Computed values

* TiC in No. 225, hydrogen in an interstitial position, most favorable position, H 1-fold coordinated by C: r²SCAN minimum H-C distance 1.14 Å, distance between the H atom and the closest C site of the perfect lattice 1.09 Å